Calculated properties

| compound | space group | functional | result |
|---|---|---|---|
| tetragonal Pr2SnGe2 | P4/mbm | DFT-PBEsol | cell length a 7.388 angstrom; cell length c 4.338 angstrom; ρ_calc 7.655 g/cc; ⟨dNN⟩ 2.797 angstrom |
| tetragonal Mo5Al3 | I4/mcm | PET-OMat-S (machine-learned potential) | volume per atom 15.4 Å^3/atom |